r2SCAN on HSE06 geometries gives a Ge vacancy in germanium (at the measured lattice, charge -2, spin 1, about C3v symmetry, nucleus: Ge with 4 Ge at 2.45 to 2.46 Å, 4.27 Å from the atom with the most spin, mean of 3 alike) (remark: the ground state is unsure; probably depends on the cell's size; sensitive to the k-mesh) a net spin on the atom (in its Voronoi cell) of 0.024 electrons.